First-principles data

## InGaZnO4 in a low-density amorphous state at 5.24 g/cm³, Ga atom (neighbours O at 1.84, 1.84 and 1.89 Å; nearest metal Zn at 2.83 Å; 1.85 Å from the defect) with the most spin in its sphere at an O vacancy holding one H (charge 0; as H on metal; the missing O was bonded to 2 In, 1 Ga and 1 Zn; nearest metals Zn at 1.7 Å, Ga at 1.9 Å, In at 2.3 Å, In at 2.6 Å and In at 3.9 Å)
LAK on r2SCAN geometries results
remark: a learned potential made the glass; this form is never the stable one in HSE06
s-channel spin population in the atom's projector augmented-wave sphere: 0.085 electrons
p-orbital spin population in the atom's PAW sphere: 0.091 electrons
spin-up minus spin-down d occupation in the atom's PAW sphere: 0.006 electrons